{"formula": "nickel", "experiment": "shear modulus 75.8 GPa (293 K), Young's modulus 207 GPa, C11 246.5 GPa (cubic, single crystal, 298 K)", "xc": "DFT-r2SCAN", "density of states within about 0.2 eV of the Fermi level [states/eV per atom]": 1.272, "mean Fermi velocity [10⁵ m/s]": 3.438, "spin polarisation near the Fermi level [%]": -77.52, "shear modulus (Hill average) [GPa]": 105.6, "Young's modulus (Hill average) [GPa]": 273.1, "elastic constant C11 [GPa]": 309.2}
{"formula": "SnReTe4", "sg": "P-6m2, no. 187", "case": "pressurized to 4 GPa", "xc": "DFT-r2SCAN", "density of states within about 0.2 eV of the Fermi level [states/eV per atom]": 0.715}
{"formula": "Sn2Ge3C3", "sg": "P3m1, no. 156", "xc": "DFT-PBE", "density of states within about 0.2 eV of the Fermi level [states/eV per atom]": 0.156}
{"formula": "Fe2CoNiB4", "sg": "Pm, no. 6", "case": "shear strain of +1.2% between the [100] and [010] directions", "xc": "DFT-PBEsol", "density of states within about 0.2 eV of the Fermi level [states/eV per atom]": 0.525, "spin polarisation near the Fermi level [%]": -59.69, "largest spin moment on one atom [μB]": 0.709, "energy relative to the unstrained cell [meV/atom]": 0.710, "shear stress [GPa]": 2.472}